W(110) (clean surface), HfCl4 adsorbed on a full inhibitor layer of isopropanol (bound by iPrOH → C3H7O* + ½ H2; 4.0 per nm²), 1.48 nm² cell, gas at 10 Pa / transition-state theory on r²SCAN+rVV10 (remark: not checked against measurements; it binds more strongly between the inhibitors; rates may be too high at low temperature; with estimated vibrations) / log10 θ_mol,eq (fractional, non-reactive) at 250 °C -9.8
clean adatom-covered Ge(111)-(2×2) surface, reaction SiH4(g) → SiH3* + H* (dissociative adsorption; SiH3 goes to the Ge rest atom and H to the Ge adatom) at an adatom and the nearest rest atom (bare Ge and bare Ge), 1.66 nm² cell / transition-state theory on r²SCAN+rVV10 (remark: this method missed its lab check on barriers) / log10 of the gas-surface reaction rate in s⁻¹ per free site at a reactant gas pressure of 1 Torr and 300 °C -2.6 / log10 of the gas-surface reaction rate in s⁻¹ per free site at a reactant gas pressure of 1 Torr and 400 °C -1.9 / log10 of the gas-surface reaction rate in s⁻¹ per free site at a reactant gas pressure of 1 Torr and 500 °C -1.3 / log10 k (s⁻¹) for barrier crossing from the adsorbed state, 300 °C 3.8 / log10 k (s⁻¹) for barrier crossing from the adsorbed state, 400 °C 4.7 / log10 k (s⁻¹) for barrier crossing from the adsorbed state, 500 °C 5.4
decomposition of surface-bound MoOCl4 to surface-bound MoCl4 and oxygen adatom on Mo(111) / r²SCAN+rVV10//rev-vdW-DF2 (remark: the same calculation in rev-vdW-DF2 missed its lab check; it probably has a faster way to split; only an estimate, as no saddle converged; a reactant or product has no intact minimum) / energy of the activated complex relative to the reactant in the gas phase -6.86 eV
aqueous [B(C2O4)(OH)2]⁻, tetrahedral, singlet, ligand bound by 2 carboxyl O; ligand, in any protonation state: oxalate / ωB97M-V/SMD//B3LYP-D4 with no outer waters / intrinsic atomic orbital (IAO) charge of the B atom 0.94 e / intrinsic atomic orbital charge on the oxalate ligand -1.14 e / ⟨q_IAO⟩ of the OH ligands -0.40 e / q_IAO(most positive H) 0.403 e
low-density a-InGaZnO4 model with ρ = 4.75 g·cm⁻³, O atom (bonded to 1 In, 1 Ga and 1 Zn; 3.42 Å from the defect) at interstitial H (charge -1; as H on metal; nearest metals Ga at 1.6 Å, In at 2.6 Å, Zn at 2.7 Å, In at 3.4 Å and Ga at 3.6 Å) / r²SCAN (remark: not checked against measurements; a learned potential made the glass; usually not the lowest form at this charge; without the cell's charged background, about 0.2 eV higher per unit of positive charge; with the core hole its sign may differ) / initial-state O 1s binding energy relative to the average for oxygen in the defect-free film 0.07 eV / defect-induced initial-state shift in the O 1s binding energy of the same atom -0.06 eV
O vacancy occupied by two H in amorphous In-Ga oxide with In:Ga = 1:2, mean over sites, Fermi level at the conduction band minimum, against ½O2 and ½H2 / HSE06 (relaxed in HSE06) (remark: a learned potential made the glass; not checked against measurements) / ΔEf (charge +2) 3.17 eV / ΔEf (charge 0) 3.89 eV
SiF3CH3 on a tetragonal MoSi2(110) surface terminated by both Mo and Si atoms / optB88-vdW//rev-vdW-DF2 (remark: the same calculation in rev-vdW-DF2 missed its lab check) / E_ads (negative if bound) -0.49 eV / E_form using CH4, SiH4, HF and H2 gases as references -4.51 eV
oxygen vacancy in amorphous mixed In–Zn oxide, metal ratio In:Zn = 1:2, 156-atom sample no. 7 / r²SCAN + transition-state theory (remark: a learned potential made the glass; not checked against measurements) / Ea(D) of the defect (q = +2, 100–400 °C) 0.95 eV / log D0 (base 10, D0 in cm²/s) from the Arrhenius relation D = D0 exp(-Ea/kT), q = +2, 100 to 400 °C -1.6
α-cristobalite SiO2(101) with 4.9 NH2 per nm², band of the antisymmetric Si-N stretch of NH bonded to two Si (one mode per cell) at the reacting site after the step N-H* + SiMe3(NMe2) → N-SiMe3* + HNMe2, 1.6 nm² cell / GGA-PBEsol (remark: not checked against measurements; one of several forms of this termination; the product may have lower forms) / out-of-plane IR intensity per cell 140 km/mol
Si(110) with adsorbed H covering the rest of the surface, band of the antisymmetric N-H stretch of NH2 bonded to Si (one mode per cell) at the reacting site after the step NH3(g) → NH2* + H* (at two bonded surface atoms (bare Si and bare Si)), 1.3 nm² cell / r²SCAN+rVV10 (remark: the product may have lower forms) / mean internuclear distance r of the bonds taking part in the stretch 1.011 Å / Cartesian interatomic force constant along the bond 41.8 eV/Å²
gas-phase reaction CuBr2 → CuBr + Br / r²SCAN-D4//PBE0-D3(BJ) / BDE_298 266.0 kJ mol⁻¹
gas-phase SiH2Cl2 activation by RhCl(CO)2 through oxidative addition to yield RhH(SiHCl2)Cl(CO)2 / ωB97X-D3(BJ) / Hirshfeld partial charge on Rh in the reaction product 0.19 e
the reaction Ir(EtCp)(cod)* + O* → Ir(cod)* + cyclo[C(CH2CH3)(O)CHCHCHCH]* on Ir(111), cod: 1,5-cyclooctadiene / harmonic transition-state theory on r²SCAN+rVV10//rev-vdW-DF2 (remark: the same calculation in rev-vdW-DF2 missed its lab check on barriers; DFT didn't follow the whole path) / base-10 logarithm of the per-site forward rate constant in s⁻¹ at 200 °C and unit coverages 8.5 / base-10 logarithm of the per-site forward rate constant in s⁻¹ at 300 °C and unit coverages 9.1 / base-10 logarithm of the per-site forward rate constant in s⁻¹ at 400 °C and unit coverages 9.6 / log10 of the reverse rate coefficient in s⁻¹ per surface site at 300 °C, for unit coverages of the reacting species -13.7
first intermediate in the aqueous cleavage of the Si-O bond of Si(OSiH3)3-OSiH3 (a cluster model of SiO2) by acid hydrolysis with H3O⁺, 3 further explicit waters, etchant at 1 mol/L, associative path; at this point: adduct / ωB97M-V/SMD//B3LYP-D4 / Si–O(leaving group) Wiberg bond index 0.70 / IAO partial charge of the central Si 1.87 e / q_IAO(leaving O) -1.00 e
non-crystalline In–Ga–Zn oxide with [In]:[Ga]:[Zn] = 1:3:2, O atom (bonded to 2 Ga and 1 Zn; 2.68 Å from the defect) at an O vacancy holding one H (charge +1; as H on metal; the missing O was bonded to 1 In, 1 Ga and 2 Zn; nearest metals Ga at 1.7 Å, Zn at 2.1 Å, Zn at 2.3 Å, In at 2.8 Å and Ga at 3.5 Å) / r²SCAN (remark: such values missed their lab check; a learned potential made the glass) / ¹⁷O quadrupole coupling C_Q (eQV_zz/h) 5.01 MHz / electric field gradient asymmetry parameter 0.51
[Fe(C2H4NO2)(H2O)4]2+ in water, octahedral, sextet, ligand bound by 1 O on N and 1 carbonyl O, protonated at amide N; ligand, in any protonation state: acetohydroxamate / B3LYP-D4/C-PCM with no outer waters / bond length from Fe to the ligand's O on N 1.955 Å / bond length from Fe to the ligand's carbonyl O 2.067 Å / shortest Fe–OH2 bond length 2.081 Å / longest Fe–O(aqua) distance 2.097 Å
clean TiC(100) surface with an adsorbed Ag_3 cluster, lowest form found, unreacted with the surface / RPBE (remark: the same calculation in r2SCAN+rVV10 missed its lab check) / energy released per atom when isolated adatoms aggregate into the cluster (positive if exothermic) 0.50 eV / detachment energy of one atom to an isolated adatom 1.15 eV / energy per atom relative to the bulk metal 0.49 eV / Eb = (E_slab + n E_atom − E_cluster/slab)/n 1.53 eV
pristine (111) face of Cu2O, ordered monolayer of the amine C10H6F17N (R-NH2 → RNH2*, R = 1H,1H,2H,2H-perfluorodecyl), 1.61 molecules per nm², 1 per cell / rev-vdW-DF2 (remark: this kind of calculation missed its lab check; such changes were mostly too negative; a non-stoichiometric surface may be more stable; includes a rearrangement of the surface; the reference surface relaxed to a lower form) / ΔWF upon coating (vacuum-level offset, band bending not included) -0.96 eV
gaseous Y(NH2), name: amidoyttrium / ωB97M-V//ωB97X-D3(BJ) (remark: not checked against measurements) / IE_v 6.10 eV / adiabatic ionization potential 6.08 eV
gaseous TiMe, name: methyltitanium / B2GP-PLYP-D3(BJ)//ωB97X-D3(BJ) (remark: not checked against measurements) / IE_v 6.33 eV / adiabatic ionization potential 6.31 eV / vertical electron affinity (VEA) 0.66 eV / EA (adiabatic) 0.70 eV / anion vertical detachment energy 0.70 eV
Si0.5Ge0.5(100)-(2×1) with its dimer atoms each bearing one H, etch step (*Ge)(*GeH)(*Si)SiH + Cl2(g) → (*Ge)(*Si)SiHCl + *GeHCl (Cl2 breaking the Si-Ge dimer bond), at a site where one Si atom starts bonded to H at 1.49, Si at 2.36, Ge at 2.40, Ge at 2.45 Å, 1.22 nm² cell / transition-state theory on HSE06-D3(BJ)//r²SCAN+rVV10 with a ωB97M-V cluster correction (remark: r2SCAN+rVV10 missed its lab check on barriers; a lower path may exist; one random arrangement of the alloy) / log10 of the rate of passing over the activation barrier in s⁻¹ per available site, gas reactant at 1 Torr, 25 °C -8.2 / log10 of the rate of passing over the activation barrier in s⁻¹ per available site, gas reactant at 1 Torr, 250 °C -3.4 / log10 of the rate of passing over the activation barrier in s⁻¹ per available site, gas reactant at 1 Torr, 600 °C -0.7 / log10 k (k in s⁻¹) at 25 °C, starting from the adsorbed state -0.5 / log10 k (k in s⁻¹) at 250 °C, starting from the adsorbed state 5.1
the gas-phase dissociation AlEt → Al + C2H5 / PBE0-D3(BJ)//ωB97X-D3(BJ) (remark: not checked against measurements) / bond strength (BDE, 0 K) 2.63 eV
electron-induced dipolar dissociation of gaseous CF2ICF2I into F⁻ and CF2ICFI⁺, parent molecule: tetrafluoro-1,2-diiodoethane / PBE0-D3(BJ)//ωB97X-D3(BJ) (remark: not checked against measurements) / Eth (thermochemical, 0 K) 9.49 eV
Mg-substituted InAs (F-43m, 3.7% Mg occupancy on the In site, 6.6×10²⁰ cm⁻³), periodic array of neutral dopants, at the undoped r2SCAN+rVV10 lattice, no spin-orbit coupling / HSE06 on r²SCAN geometries (remark: not checked against measurements) / energy shift of the top of the valence band on doping, with the cores of the host atoms lined up 0.054 eV / fraction of spectral weight preserved at the valence band edge 99 % / Mg character of the VBM 0.3 % / doping-induced conduction band edge shift (aligned at the host cores) 0.103 eV / spectral weight retained by the conduction band edge 97 % / percentage contribution of magnesium to the conduction band minimum (CBM) 0.4 %
gas-phase reaction WCl5 + cyclo[OSiH2OSiH2OSiH2] → W(OSiH2OSiH2OSiH2Cl)Cl4, second reactant: a molecular model of a siloxane ring of three Si; surface modeled: silica / ωB97X-D3(BJ) (remark: the new group bends back onto the metal, which a surface may not allow; the bond is only partly broken in the product) / Hirshfeld partial charge on W in the reaction product 0.53 e / Hirshfeld partial charge on Si at the reaction center of the product 0.44 e
GaN (gallium nitride) (P63mc, No. 186), wurtzite structure, in shear on (10-10) along [0001], other stresses relaxed / GGA-PBEsol / τ_true(γ = 21%) 18.2 GPa / τ_true(γ = 24.5%) 20.7 GPa / τ_true(γ = 28%) 22.9 GPa / τ_true(γ = 31.5%) 24.7 GPa
gas-phase activation of NH3 by Rh(acac) to give the oxidative addition product RhH(acac)(NH2), acac: acetylacetonate / transition-state theory with Eckart tunneling on PW6B95-D3(BJ)//ωB97X-D3(BJ) (remark: the same calculation in ωB97M-V missed its lab check on rates; a ground state's spin is unsure; needs a change of spin, so may be far slower; may be far slower at low pressure) / log10 of the singlet-channel high-pressure limiting rate coefficient in cm³ molecule⁻¹ s⁻¹ at 100 °C -13.9 / log10 of the singlet-channel high-pressure limiting rate coefficient in cm³ molecule⁻¹ s⁻¹ at 200 °C -13.9 / log10 of the singlet-channel high-pressure limiting rate coefficient in cm³ molecule⁻¹ s⁻¹ at 300 °C -13.9 / log10 of the singlet-channel high-pressure limiting rate coefficient in cm³ molecule⁻¹ s⁻¹ at 400 °C -13.8
gas-phase protolysis MoH2Cp2 + N2H4 → MoH(NH2NH)Cp2 + H2 / ωB97X-D3(BJ) / molar reaction entropy ΔrS at T = 298 K and p = 1 bar -37.3 J/(mol K) / ΔZPE of reaction -20.3 kJ mol⁻¹
In-Zn-O in the amorphous phase (In:Zn at. ratio 1:5), In atom (with a share of the trapped electrons; neighbours O at 2.10, 2.21 and 2.23 Å; nearest metal Zn at 2.60 Å; 4.26 Å from the defect) at interstitial H (charge -1; as a hydroxyl; nearest metals Zn at 2.3 Å, Zn at 2.3 Å, Zn at 2.6 Å, Zn at 2.7 Å and Zn at 2.9 Å) / r²SCAN (remark: not checked against measurements; a learned potential made the glass; it may ionize in a larger cell; metals trap two of the electrons, and in HSE06 such forms are almost never as stable as charge +1; without the cell's charged background, about 0.2 eV higher per unit of positive charge; with the core hole its sign may differ) / initial-state In 1s binding energy relative to the average for indium in the defect-free film -0.08 eV / defect-induced initial-state shift in the In 1s binding energy of the same atom -0.16 eV
WSi2 (tungsten disilicide) (I4/mmm, No. 139), Ni_{i} / optB86b-vdW on r²SCAN geometries (remark: not checked against measurements; may not be converged with the cell's size) / heat of solution of Ni from bulk nickel 1.63 eV
c-boron nitride, Fe_{i}, charge +2 / GGA-PBEsol (remark: from a small supercell, whose images affect the defect strongly; rough, as an atom is too loosely held to be harmonic) / on-site force constant of Fe along the softest direction 56.4 eV/Å² / intermediate principal value of the onsite force-constant tensor Φii of the iron atom 56.4 eV/Å² / maximum principal value of the onsite force-constant tensor Φii of the iron atom 58.8 eV/Å²
OH/NH-covered β-Si3N4(0001), with 6.0 OH nm⁻² and 6.0 NH nm⁻², bis(cyclopentadienyl)dimethylhafnium adsorbed, 1.50 nm² cell / transition-state theory on r²SCAN+rVV10 (remark: not checked against measurements; the slab has a lower form) / activation energy of non-dissociative desorption at 250 °C (Arrhenius) 0.58 eV / log10 of the frequency factor for molecular desorption in s⁻¹ at 250 °C 17.6 / log10[k_des,mol (s⁻¹)] at 150 °C 10.7 / log10[k_des,mol (s⁻¹)] at 250 °C 12.1 / log10[k_des,mol (s⁻¹)] at 350 °C 12.9